First-principles data

formula & system & method & remark & BE(C 1s) relative to E_vac of the surface prior to adsorption (single-line experimental calibration) [eV] \\
\hline
bare monoclinic HfO2(-111) & C atom (in C3H7O; bonded to 3 H and C; one of 2 alike) of the adsorbed product of the step Ti(OiPr)4 → Ti(OiPr)3* + OiPr*, coverage 0.76 per nm² & PBEsol ΔSCF on r²SCAN+rVV10 geometries & its lab check passed, but had no case like this; the product may have lower forms & 289.58 \\